We ran PBE+D3(BJ) on a free-standing 2D crystal of Janus SnSSe (2 layers) (remark: doubtful) and found that its ionization energy is 6.36 eV.

When the (110) surface of rock-salt KCl [Fm-3m] (20.3 Å film) is calculated with HSE06 hybrid DFT, the ionization energy is 6.77 eV. In the lab, KCl (Fm-3m) shows an ionisation energy of 8.72 eV (photoelectric threshold).